Simulation summary

SnTiSe$_4$ (space group C2/m)
functional: PET-OMat-S (machine-learned potential)
remark: doubtful: it includes the strain energy of another functional's geometry
E$_f$: -0.65 eV/atom